Calculated properties

Crystal; Case; Theory; Remark; Result
PO adsorbed on the Ir (211) facet; -; rev-vdW-DF2; this method missed its lab check; formation energy (against H2O(g), PH3(g) and H2(g)) -2.56 eV
CCN adsorbed on Al/Ni-terminated NiAl(110); -; optB88-vdW//rev-vdW-DF2; the same calculation in rev-vdW-DF2 missed its lab check; formation energy (against CH4(g), NH3(g) and H2(g)) 4.30 eV
cyclo-CH2CH2CH2CH2CH adsorption structure on Cu(111); -; RPBE//rev-vdW-DF2; the same calculation in rev-vdW-DF2 missed its lab check; formation energy (against CH4(g) and H2(g)) 5.83 eV
CHCHCHC adsorbed on the (010) surface of NiSi with mixed Ni/Si termination (lattice parameters b < a < c); -; RPBE//rev-vdW-DF2; "the same calculation in rev-vdW-DF2 missed its lab check; the surface itself rearranges"; formation energy (against CH4(g) and H2(g)) 5.15 eV
CH3CH2CH2CH adsorbed on the Co (0001) facet; -; rev-vdW-DF2; this method missed its lab check; formation energy (against CH4(g) and H2(g)) 2.46 eV
Co(CH3CH(CH3)NCHCNCH(CH3)CH3)(iPr-dad) adsorbed on Co/Si-terminated CoSi(100); iPr-dad: 1,4-diisopropyl-1,4-diazabutadiene; r2SCAN+rVV10//rev-vdW-DF2; "the same calculation in rev-vdW-DF2 missed its lab check; the energy of spin polarization is rev-vdW-DF2's; the slab's lower magnetic state isn't used"; formation energy (against Co(s), CH4(g), NH3(g) and H2(g)) 13.91 eV
O_i in a-In2O3; mean over sites, Fermi level at the conduction band minimum, against ½O2; HISS; "a learned potential made the glass; not checked against measurements, and a related check on crystals missed"; "formation energy (charge 0) 0.74 eV; formation energy (charge -2) -1.00 eV"
F at an interstitial site in amorphous In-Ga-Zn oxide (In:Ga:Zn = 2:1:2 at. ratio); mean over sites, Fermi level at the conduction band minimum, against ½F2; HSE06 (relaxed in HSE06); "a learned potential made the glass; not checked against measurements"; formation energy (charge -1) -2.89 eV
Ta(CH2) adsorbed on the (110) facet of Al3Ta with Al as the terminating layer; -; rev-vdW-DF2; this method missed its lab check; formation energy (against Ta(s), CH4(g) and H2(g)) 2.36 eV
CH2C(C)CH2 adsorbed on Ru(10-15); -; rev-vdW-DF2; this method missed its lab check; formation energy (against CH4(g) and H2(g)) 2.10 eV
interstitial H near the Al2O3/Al0.25Ga0.75N(0001) interface; 4.6 Å into the Al0.25Ga0.75N from interface 1, the Ga face, (0001), of Al0.25Ga0.75N against Al2O3, bonded to 1 N at charge +1, bonded to 1 Al + 2 Ga at charge -1, Fermi level at the VBM of Al0.25Ga0.75N, against H2 molecules; DFT-r2SCAN; "one site in one model; its depth differs with its charge; not checked against measurements"; formation energy (charge -1) 4.35 eV
Al(CH3CH(CH2)CH3)3Cl adsorbed on Al-terminated γ-TiAl(110); -; optB88-vdW//rev-vdW-DF2; the same calculation in rev-vdW-DF2 missed its lab check; formation energy (against Al(s), CH4(g), HCl(g) and H2(g)) 4.62 eV
interstitial F in amorphous In-Ga-Zn oxide (In:Ga:Zn = 3:2:1); at a site where it rests at charge -1 as a fluoride ion, with F bonded to Ga at 2.00 Å, In at 2.30 Å, In at 2.51 Å, Fermi level at the conduction band minimum, against ½F2; HISS; "a learned potential made the glass; not checked against measurements; one site in one model"; formation energy (charge -1) -3.59 eV
Si on C's site near the interface of SiO2 on 4H-SiC(11-20); 0.3 Å into the 4H-SiC from interface 2, at a site bonded to 1 O + 3 Si, Fermi level at the VBM of 4H-SiC, against Si and graphite; DFT-HSE06; "one site in one model; includes a wider rearrangement of the stack; its depth differs with its charge; not checked against measurements"; "formation energy (charge +2) -1.21 eV; formation energy (charge -1) 5.22 eV"
CCOH adsorbed on Rh(211); -; rev-vdW-DF2; this method missed its lab check; formation energy (against CH4(g), H2O(g) and H2(g)) 2.04 eV
adsorbed CH3NCCH on Sc–Si-terminated ScSi(010) (lattice constants ordered c < a < b); -; RPBE//rev-vdW-DF2; the same calculation in rev-vdW-DF2 missed its lab check; formation energy (against CH4(g), NH3(g) and H2(g)) 3.87 eV